Q: What does r2SCAN+rVV10 give for the reaction F* + SiF3* → SiF4 (ligand's removal by a reducing agent's fragment; following SiF4 → SiF3* + F*; the grafted Si is bonded to two Cu of the surface) on bare Cu(111) (0.88 nm² cell)?
A: The Bader net atomic charge on the reacting Si atom, transition state is 2.67 e and the Bader net atomic charge on the reacting F atom, transition state is -0.76 e.

Q: What does r2SCAN+rVV10 give for the etch step (*O)3Si(OCH3) + HCl(g) → (*O)3SiCl + CH3OH(g) (HCl replacing OCH3) on α-cristobalite SiO2(101) with 4.9 OCH3 per nm² (1.63 nm² surface cell) (remark: charges from the smooth valence density)?
A: The partial charge (Bader) on the reacting silicon at the transition state is 3.19 e, the partial charge (Bader) on the reacting oxygen at the transition state is -1.28 e, the partial charge (Bader) on the reacting chlorine at the transition state is -0.76 e and the partial charge (Bader) on the reacting hydrogen at the transition state is 0.67 e.